{"compound": "HfZr2N3", "space_group": "I4/mmm", "method": "MACE-MPA-0 (machine-learned potential)", "remark": "without LO-TO splitting", "highest zone-center phonon frequency [cm⁻¹]": 453}
{"compound": "PbGe9", "space_group": "Imm2", "method": "PET-OMat-S (machine-learned potential)", "remark": "without LO-TO splitting", "highest zone-center phonon frequency [cm⁻¹]": 266}
{"compound": "RbYOTe", "space_group": "Pmm2", "system": "-1.5% biaxial strain in the (001) plane", "method": "DFT-PBE", "remark": "without LO-TO splitting", "highest zone-center phonon frequency [cm⁻¹]": 383}
{"compound": "TaPtS4", "space_group": "C2/m", "method": "PBE+D3(BJ)", "computed band gap [eV]": 0.00}